When cubic perovskite strontium stannate is calculated with PBE (remark: doubtful), the hole effective mass (harmonic mean over directions) is 1.020 m₀.
We ran PBE on ordered Hf$_{0.25}$Zr$_{0.75}$O$_{2}$ (Immm) and found that its hole effective mass (harmonic mean over directions) is 2.036 m₀.
We ran PBE on ordered Sn$_{0.5}$Ge$_{0.5}$N (R3m) and found that its hole effective mass (harmonic mean over directions) is 1.022 m₀, its elastic modulus C$_{11}$ is 204.9 GPa, its elastic modulus C$_{12}$ is 58.96 GPa, its elastic modulus C$_{13}$ is 0.68 GPa and its elastic modulus C$_{33}$ is 5.63 GPa.
When CsF$_{4}$LiZn (P4/mmm) (under 2 GPa) is calculated with PBEsol, the hole effective mass (harmonic mean over directions) is 1.536 m₀.
We ran rev-vdW-DF2 on MoWSSe3 (P3m1) (+1.5% uniaxial strain along [0001]) and found that its hole effective mass (harmonic mean over directions) is 0.980 m₀, its strain energy is 0.504 meV per atom and its uniaxial stress (tension positive) is 0.663 GPa.
We ran PBEsol on ordered Ge$_{0.5}$Si$_{2.5}$N$_{4}$ (I$\bar{4}$) (-1% biaxial strain parallel to (110)) (remark: doubtful) and found that its hole effective mass (harmonic mean over directions) is 1.327 m₀.
We ran vdW-DF2 on GeO$_{6}$Si$_{2}$ (C2) (-1.5% biaxial strain parallel to (001)) (remark: doubtful) and found that its hole effective mass (harmonic mean over directions) is 3.760 m₀.
When ordered Ge$_{0.5}$Si$_{0.5}$O$_{2}$ (P2$_{1}$) is calculated with PBE, the hole effective mass (harmonic mean over directions) is 2.713 m₀.
We ran PBEsol on AsCaISr (Pmm2) (+1% biaxial (001) strain at constant perpendicular cell length) and found that its hole effective mass (harmonic mean over directions) is 0.849 m₀, its strain energy is 1.120 meV per atom and its mean in-plane stress (negative in compression) is 0.451 GPa.
When Br$_{2}$KTl (P$\bar{3}$m1) is calculated with PW91, the hole effective mass (harmonic mean over directions) is 1.065 m₀.
When CoCrO$_{3}$ (R32) is calculated with PBE (remark: doubtful), the hole effective mass (harmonic mean over directions) is 7.001 m₀.
We ran PBEsol on Al$_{2}$InO$_{6}$Sc (P$\bar{3}$m1) (under 6 GPa) and found that its hole effective mass (harmonic mean over directions) is 1.545 m₀.
When ordered Sn$_{0.75}$Si$_{0.25}$O$_{2}$ (C2/m) is calculated with PBE, the hole effective mass (harmonic mean over directions) is 1.621 m₀.
We ran PBEsol on O$_{6}$Sc$_{2}$SrZr (R32) and found that its hole effective mass (harmonic mean over directions) is 0.836 m₀.
We ran PBE on Bi$_{2}$Cl$_{2}$OSe (P$\bar{4}$m2) and found that its hole effective mass (harmonic mean over directions) is 0.643 m₀.
We ran RPBE on In$_{2}$N$_{7}$Sc$_{5}$ (C2/m) (C2/m configuration, 38% heteroatomic pairs) and found that its hole effective mass (harmonic mean over directions) is 0.878 m₀.
We ran PBE on BaCaHf$_{2}$O$_{6}$ (I4mm) (remark: doubtful) and found that its hole effective mass (harmonic mean over directions) is 1.358 m₀.
We ran WC on As$_{2}$Ga$_{2}$InP (I$\bar{4}$m2) and found that its hole effective mass (harmonic mean over directions) is 0.068 m₀.
When AlGa$_{2}$N$_{4}$Y (Pm) is calculated with PBEsol, the hole effective mass (harmonic mean over directions) is 1.742 m₀.
We ran mBJ on Ba$_{4}$Hf$_{5}$O$_{15}$Pb (P4/mmm) (constrained to the Ba$_{4}$PbTi$_{5}$O$_{15}$ lattice) and found that its hole effective mass (harmonic mean over directions) is 1.296 m₀.
We ran r2SCAN on MoSeTe (P$\bar{6}$m2) and found that its hole effective mass (harmonic mean over directions) is 0.989 m₀.
When HfTiO4 (C2/m) is calculated with r2SCAN, the hole effective mass (harmonic mean over directions) is 3.335 m₀.
When In4Ga3BN8 (Pm) is calculated with PBEsol, the hole effective mass (harmonic mean over directions) is 0.157 m₀.
We ran rev-vdW-DF2 on GeMgO$_{2}$ (P4/nmm) and found that its hole effective mass (harmonic mean over directions) is 1.153 m₀.